First-principles data

Bi2O2Se in I4/mmm; SevenNet-0 (machine-learned potential); bulk modulus B 76 GPa
NaCrNbS4 in P2/m; PET-OMat-S (machine-learned potential); bulk modulus B 41 GPa
cubic Laves phase CaNi2; PET-OMat-S (machine-learned potential); bulk modulus B 92 GPa
ZrTa2Nb2N5 in R3m; PET-OMat-S (machine-learned potential); bulk modulus B 279 GPa
SrEuMg4Sb4 in P2/m; PET-OMat-S (machine-learned potential); bulk modulus B 37 GPa
rocksalt BaO in Fm-3m; PBE; bulk modulus B 70 GPa; vs lab value: bulk modulus 74.06 GPa (298 K, isothermal)
Ga2AlNAs2 in Imm2; PET-OMat-S (machine-learned potential); bulk modulus B 84 GPa
SrMgB8 in Pmn21; MACE-MPA-0 (machine-learned potential); bulk modulus B 148 GPa
Pt3Pd5Si8 in Cm; PET-OMat-S (machine-learned potential); bulk modulus B 154 GPa
chalcopyrite ZnGeAs2 in I-42d; WC; bulk modulus B 74 GPa
Co2PtPdSi4 in Pm; PET-OMat-S (machine-learned potential); bulk modulus B 173 GPa
SnGeS2 in R3m; PET-OMAD-S (machine-learned potential); bulk modulus B 50 GPa
InPt in Pm-3m; PBEsol; bulk modulus B 163 GPa
Ga4Al2SbAs5 in P3m1; MACE-MPA-0 (machine-learned potential); bulk modulus B 65 GPa
In3As2Sb in I-4m2; r2SCAN; bulk modulus B 52 GPa
GaBi in P4/mmm, lattice parameters set to GaSb values; PBE; bulk modulus B 65 GPa